| compound | theory | remark | E$_c$ − E$_F$ at the interface [eV] | E$_F$ − E$_v$ at the interface [eV] |
|---|---|---|---|---|
| BeTe (001)/Rh interface | r2SCAN with HSE06 band edges | this method failed a lab check: a barrier's change between two contacts on one III–V crystal; this method failed a lab check: a barrier's change between two nitrides or other such compounds on Si or Ge | 2.04 | 0.36 |